With LAK on r²SCAN geometries, we obtain for an O atom (bonded to 3 In and 1 Ga; 2.59 Å from the defect) at interstitial H (charge -1; as H on metal; nearest metals Ga at 1.9 Å, Ga at 2.0 Å, In at 2.0 Å, Zn at 2.6 Å and In at 3.3 Å) in amorphous mixed oxide of indium, gallium and zinc in the atomic proportions 2:3:1 (remark: such values missed their lab check; a learned potential made the glass; usually not the lowest form at this charge) a quadrupole coupling C_Q of ¹⁷O of 2.36 MHz. With DFT-PBEsol, we obtain for grain-boundary diffusion of Th along the Σ11 (113)[1-10] symmetric tilt boundary of fcc Ir (remark: the same calculation in r2SCAN missed its lab check) a segregation energy from its most stable site in bulk Ir (negative if bound) of -2.60 eV. With harmonic transition-state theory on optB88-vdW//rev-vdW-DF2, we obtain for the reaction Al(CH3)3* → Al(CH3)2* + CH3* on Al-terminated γ-TiAl(110) precovered with 8.8 CH3 per nm² (1.37 nm² cell) (remark: the same calculation in rev-vdW-DF2 missed its lab check on clean surfaces' barriers; the layer has a lower arrangement that the search missed; the saddle has no imaginary mode on a rigid slab; the surface itself rearranges; the layer rearranges into a higher form than its reference, and a lower one may exist; the search may have missed a lower arrangement of the layer; may include a further rebuilding of the surface; the layer is metastable; may be too fast, as any rise to the separated fragments isn't counted) a log10 of the reaction probability per collision from the gas (300 °C, if the layer doesn't block it) of -25.0. With CCSD(T) with measured sublimation enthalpies and rev-vdW-DF2's formation energy of the solid, we obtain for the reaction Sc(MeCp)3(g) + 3 Al(C2H5)3(g) → Al3Sc(s) + 3 cyclo[C(CH2)CHCHCHCH](g) + 9 C2H4(g) + 6 H2(g) a reaction enthalpy at 298 K of 12.20 eV. With HISS, we obtain for an In vacancy with added 3 H near the interface of amorphous HfO2 on amorphous In2O3 (3.0 Å into the amorphous In2O3 from interface 1) (remark: one site in one model; includes a wider rearrangement of the stack; an unsure charge correction; the same calculation in HSE06 missed its lab check) a transition level above valence band of amorphous In2O3 (+6/+2) of 1.81 eV. With DD-PBE0 on HSE06 geometries, we obtain for tungsten incorporated on the gallium sublattice in monoclinic GaInO<sub>4</sub>Zn (P2/m, No. 10) (Ga and Zn ordered in rows, charge +1, spin 1, about Cs symmetry, nucleus: In with 6 O at 2.15 to 2.26 Å, 3.7 Å from the atom with the most spin) a quadrupole coupling eQVzz/h of ¹¹⁵In of 203 MHz and a net spin on the atom (in its Voronoi cell) of 0.003 electrons. Calculations on monoclinic S<sub>3</sub>Ta (C2/m, No. 12) (r2SCAN structure, axes b < c < a) with LAK (remark: without dispersion, so weakly bound layers or chains may lie too far apart) yield a product ρλ of resistivity and mean free path (constant mean free path, from the conductivity's mean over directions) of 69.3 ×10⁻¹⁶ Ω m². Calculations on an O atom (bonded to 1 In and 2 Ga; 2.95 Å from the defect) at an O vacancy holding two H (charge +2; as one H on metal and a hydroxyl; the missing O was bonded to 3 Ga; nearest metals Ga at 1.9 Å, Ga at 2.0 Å, Ga at 2.4 Å, In at 3.3 Å and Ga at 3.3 Å) in a-In-Ga-O (cation ratio In:Ga = 1:1) with LAK on r²SCAN geometries (remark: such values missed their lab check; a learned potential made the glass) yield a quadrupole coupling C_Q of ¹⁷O of 5.36 MHz. With RPBE on rescaled r²SCAN geometries, we obtain for a freestanding nanowire (growth direction [10-10], diameter 0.44 nm) of trigonal NTa<sub>2</sub> (P-3m1, No. 164) (6 atoms per repeat, as Ta4N2) (remark: functionals differ widely on its moments; another spin state competes) a density of states at the Fermi level of 0.808 states/(eV atom). With r²SCAN+rVV10, we obtain for S diffusion along the coincidence interface of Ir(111) with two sheets of graphene (matched at 13:16 surface cells, rotated by 13.9°, graphene strained by -0.5% and -0.5%) (remark: the same calculation in r2SCAN missed its lab check; an idealized interface) a segregation energy from its most stable site in bulk Ir (negative if bound) of -3.58 eV. With r²SCAN+rVV10, we obtain for Y/W co-substituted Pca2₁ HfO<sub>2</sub> (Y on 6.25% of cation sites, W on 3.12% of cation sites) (stress-free, one quasi-random Hf29Y2WO64 cell, uniform polarization reversal with oxygen crossing the cation planes, through Pbcm) a volume per cation site (at the transition state) of 32.60 Å³ and a theoretical band gap (at the transition state) of 2.89 eV. Calculations on the band of the Hf-Cl stretch of Cl bonded to Hf (mixed with the motion of the slab's own bonds; 3 modes per cell) at the reacting site after the step Al-O-H* + HfCl4 → Al-O-HfCl3* + HCl (earlier: AlMe3 monomer binds at O-H and loses Me as CH4, then H2O replaces the grafted group's Me with OH, releasing CH4 (twice)) on hydroxylated α-cristobalite SiO<sub>2</sub>(101) (single silanols, 4.9 OH/nm²) (1.6 nm² cell) with rev-vdW-DF2 (remark: not checked against measurements; the product may have lower forms; less sure, as it couples to atoms that were held) yield an infrared intensity (per cell, field normal to the surface) of 14 km/mol.